Calculated properties

According to r2SCAN meta-GGA, rhombohedral ordered SnS$_{0.4}$Se$_{0.6}$ (R$\bar{3}$m, #166) (on the lattice of Pb5S2Se3) (remark: without LO-TO splitting) has a highest-frequency Γ mode without LO–TO splitting of 200 cm-1.

At the HSE06 hybrid DFT level, monoclinic PdSc$_{5}$ (C2/m, #12) shows an atomic volume of 23 Å3/atom.

At the DFT (PBEsol) level, rhombohedral AlInO$_{3}$ (R3m, #160) shows an atomic volume of 11 Å3/atom.

According to PBEsol+DMFT, NiMoO3 (R-3) (+2% biaxial strain in the (0001) plane) has a largest long-lived d-shell local moment in the paramagnetic state of 1.765 Bohr magnetons and a highest instantaneous on-site magnetic moment of the d electrons of 1.857 Bohr magnetons.

At the HSE06 hybrid DFT level, rhombohedral ordered Cd$_{0.75}$Hg$_{0.25}$Te (R3m, #160) shows a calculated band gap of 0.9 eV. As measured, Cd0.75Hg0.25Te (alloy, F-43m) has an optical gap of 1.15 eV (film, electrodeposited as x = 0.72, annealed at 300 C with Hg loss, optical absorption).

According to DFT-LDA, cubic PbNi$_{2}$O$_{4}$ (Fd$\bar{3}$m, #227) has a near-Fermi-level density of states (DOS, window half-width ≈ 0.4 eV) of 0.581 states/eV per atom, a spin polarisation in the vicinity of the Fermi level of 24.36 % and a maximum site-projected spin moment of 1.064 Bohr magnetons.

At the PET-OMat-S (machine-learned potential) level, trigonal CMo$_{2}$ (P$\bar{3}$m1, #164) shows an atomic volume of 13 Å3/atom.

According to DFT (PBEsol), Cu2CdGeS2Se2 (Fmm2) (remark: without LO-TO splitting) has a highest-frequency Γ mode without LO–TO splitting of 333 cm-1.